HISS predicts that the Sb_Si-Te_Si complex in Si (spin-polarized, total moment 0 μB at charge state +1 and 1 μB at charge state 0) (remark: it has rearranged away from the named sites; depends on the cell's size; such values missed their lab check) has a Franck-Condon photoionization energy for electron release from charge 0 of 0.10 eV, a vertical photoluminescence energy for hole capture at charge 0 of 1.31 eV and a vertical hole photoionization energy of the defect in charge state +1 of 1.38 eV. DD-r2SCAN predicts that a Sr_Zr center in m-ZrO2 (net magnetization 2 μB (q = +2), 1 μB (q = +1), metastable geometry for q = +1) (remark: the same atoms are lower as another defect; the host also self-traps holes; such values missed their lab check) has a vertical hole photoionization energy of the defect in charge state +2 of 2.22 eV. r2SCAN meta-GGA predicts that S on O's site next to a vacancy of O in monoclinic HfO2 in P21/c (on the O site with 3 Hf neighbours at a mean 2.08 Å and the O site with 3 Hf neighbours at a mean 2.08 Å, net spin 0 μB at charge 0 and 1 μB at charge -1, in a metastable form at charge 0) (remark: one charge is never the lowest (negative U); such energies were too low in their lab check) has a Franck-Condon photoionization energy for electron release from charge -1 of 0.88 eV. HISS predicts that the Zn_Al-H_i complex in alpha-Al2O3 in R-3c (net magnetization 0 μB (q = 0), 1 μB (q = -1), metastable geometry for q = -1) (remark: one charge is never the lowest (negative U); such values missed their lab check) has a Franck-Condon photoionization energy for electron release from charge -1 of 6.86 eV and a vertical photoluminescence energy for hole capture at charge -1 of 2.58 eV. HISS gives a vacancy of Ti in anatase TiO2 in I41/amd (net spin 2 μB at charge 0 and 1 μB at charge -1, in a metastable form at charge -1) (remark: one charge is never the lowest (negative U); such values missed their lab check) a Franck-Condon photoionization energy for electron release from charge -1 of 3.64 eV. HSE06 hybrid DFT gives the N_O-Vac_In complex in c-In2O3 (In site surrounded by 6 O atoms averaging 2.19 Å away, m_tot(q = +2) = 0 μB, m_tot(q = +1) = 1 μB) (remark: it has rearranged away from the named sites; one charge is never the lowest (negative U); such energies were too low in their lab check) a Franck-Condon photoionization energy for electron release from charge +1 of 1.72 eV. HISS predicts that the P_C-H_i complex in 4H-SiC (quasi-cubic (k) C site, total magnetic moment 0 μB for q = +2 and 1 μB for q = +1, metastable configuration for q = +1) (remark: one charge is never the lowest (negative U); it has rearranged away from the named sites; the pair isn't bound at some charges; such values missed their lab check) has a Franck-Condon photoionization energy for electron release from charge +1 of 1.18 eV and a vertical photoluminescence energy for hole capture at charge +1 of 2.50 eV. HSE06 hybrid DFT predicts that a Pd_Ga center in beta-Ga2O3 (Ga site surrounded by 6 O atoms averaging 2.00 Å away, m_tot(q = 0) = 1 μB, m_tot(q = -1) = 2 μB) (remark: such energies were too low in their lab check) has a Franck-Condon photoionization energy for electron release from charge -1 of 2.29 eV.